Calculated properties

Compound, Space group, System, Theory, "Near-Fermi-level density of states (DOS, window half-width ≈ 0.4 eV) [states/eV per atom]"
BaHfAs₂, R-3m, "neutral hafnium-on-barium antisite (Hf_Ba), 28-atom cell", HSE06, 0.216